Formula  Space group  Case  Functional  Result
As5Ga3In3P  P1  -  SevenNet-0 (machine-learned potential)  formation energy -0.28 eV per atom
AgNbRb2S4  Fddd  (010)-oriented surface, 16.9 Å thick film  PET-MAD-S 1.6 (machine-learned potential)  surface energy 0.26 J/m²
AsIn4P3S8Se8  C2  -  HSE06 hybrid DFT  computed band gap 2.60 eV
TaRu3  P63/mmc  (0001) surface, 4.3 Å film  DFT (PBEsol)  work function 4.75 eV